First-principles data

[GGA-PBEsol] LiHfRhPb (space group F-43m): lowest optical phonon frequency at Γ (imaginary shown as negative) = 130.2 cm-1
[MACE-MPA-0 (machine-learned potential)] Co₂Pd₂GaSb (space group P-6m2, No. 187): lowest optical phonon frequency at Γ (imaginary shown as negative) = 37.29 cm-1
[MACE-MPA-0 (machine-learned potential)] MnNiP (space group P4/nmm, No. 129): lowest optical phonon frequency at Γ (imaginary shown as negative) = 125.9 cm-1
[PET-OMAD-S (machine-learned potential)] Al4PAs3 (space group Amm2): lowest optical phonon frequency at Γ (imaginary shown as negative) = 66.70 cm-1